{"compound": "AuTh2N2", "space_group": "I4/mmm", "system": "(105) surface", "method": "r²SCAN", "surface energy per unit area [J m⁻²]": 0.9}